Simulation summary

PET-OMat-S (machine-learned potential) run on LaNiHgSi in Cmmm, +2% biaxial strain in the (001) plane, other dimensions held finished: E(ε) − E(0) = 9.781 meV/atom, avg. in-plane stress (+ = tension) = 3.549 GPa
PET-OMat-S (machine-learned potential) run on AlCo₂Cr in Fm3̄m, +2.4% equibiaxial strain in (001) finished: E(ε) − E(0) = 10.32 meV/atom, avg. in-plane stress (+ = tension) = 6.049 GPa